r²SCAN gives diamond-cubic Ge(111) (16.4-Å-thick slab passivated with hydrogen) an ionization potential of 4.49 eV. GGA-PBE gives AgAsO3 (space group C2/c) an average distance from Ag to its 2 nearest neighbors of 2.238 angstrom. r²SCAN gives a two-dimensional (2D) nanosheet of Sn3S2Se4 (space group Cm) (2-layer-thick film) (remark: doubtful) an E_vac − E_CBM of 5.18 eV. r2SCAN+D3(BJ)-ATM predicts that GaB5As6 (space group Cm) (remark: doubtful: it includes the strain energy of another functional's geometry) has a formation enthalpy of -0.04 eV atom⁻¹. GGA-PBEsol predicts that full-Heusler Co2ZrGa(110) (space group Fm-3m) (8.5-Å-thick slab) has a surface energy per unit area of 1.96 J m⁻². MACE-MPA-0 (machine-learned potential) gives Si_i⁰ in ordered Si0.5Ge0.5 (space group R3m) (biaxially strained by +0.5% in the (0001) plane ({111} in cubic notation), cell of 32 atoms, silicon-rich conditions) a defect formation enthalpy ΔH_f of 2.76 eV. MACE-MPA-0 (machine-learned potential) gives Bi_Se in a sheet of GaSe (site fraction 1/18) a substitution energy E_sub of 1.90 eV. GGA-PBEsol gives Hf2ZrC3(010) (space group Immm) (4.6-Å-thick slab) (remark: doubtful) a density of states N(E) averaged over approximately E_F ± 0.2 eV of 0.119 states/eV per atom.